Calculated properties

SevenNet-l3i5 (machine-learned potential) predicts that LuGa2AlO6 (Cm) (remark: without LO-TO splitting) has a highest phonon wavenumber at q = 0 (without LO–TO splitting) of 768 cm⁻¹.